Calculated properties

When Hf$_2$PtS$_5$Se [P3m1, #156] (uniaxial strain ∥ [1$\bar{1}$00]: +2%, transverse dimensions constant) is calculated with HSE06+D3(BJ), the calculated VBM–CBM gap is 1.0 eV.
When Cd$_2$Zn$_2$STe$_3$ [Pm, #6] (in the unit cell of Hg$_2$Zn$_2$STe$_3$) is calculated with DFT-PBEsol, the softest optical mode frequency at q = 0 (negative if unstable) is 22.81 1/cm.